{"formula": "calcite-type VBO3", "case": "start: HSE06", "xc": "spin-polarised G₀W₀@HSE06", "margin from the conduction edge up to the lowest empty d level by G0W0 from HSE06 [eV]": 0.00}
{"formula": "monoclinic NaNiCoVO6", "sg": "C2", "case": "start: HSE06", "xc": "spin-polarised G₀W₀@HSE06", "margin from the conduction edge up to the lowest empty d level by G0W0 from HSE06 [eV]": 0.00}
{"formula": "monoclinic Na4CuO3", "sg": "Cm", "case": "start: HSE06", "xc": "spin-polarised G₀W₀@HSE06", "margin from the conduction edge up to the lowest empty d level by G0W0 from HSE06 [eV]": 0.08}
{"formula": "cubic LiFeCr4S8", "sg": "F-43m", "case": "start: HSE06", "xc": "spin-polarised G₀W₀@HSE06", "margin from the conduction edge up to the lowest empty d level by G0W0 from HSE06 [eV]": 0.00}